Simulation summary

formula  system  method  remark  partial charge of the reacting Co atom at the transition state from Bader analysis [e]  partial charge of the reacting N atom at the transition state from Bader analysis [e]  partial charge of the reacting O atom at the transition state from Bader analysis [e]
clean Co(0001)  reaction Mo(MeCp)(CO)2(NO) → O* + C8H7MoNO2* (Mo(MeCp)(CO)2(NO) = dicarbonyl(methylcyclopentadienyl)(nitrosyl)molybdenum), 0.84 nm² cell  r2SCAN+rVV10  other bonds change too  0.39  -0.75  -0.72